Simulation summary

| formula | space group | system | theory | electron affinity (EA) [eV] |
|---|---|---|---|---|
| Hg1 Se2 Tl2(010) surface | Pbam | slab thickness = 11.4 Å | PBEsol | 4.42 |
| Cl6 Cr1 Rb1 V1(11-20) surface | P312 | slab thickness = 9.3 Å | r2SCAN | 5.17 |